First-principles data

## 4H-silicon carbide, V_{C}-Cl_{C} pair, 4H polytype, +2 charge state, C1 symmetry
HSE06 at r2SCAN's lattice results
mean Cl–Si distance (defect Cl to 3 Si neighbours): 2.254 angstrom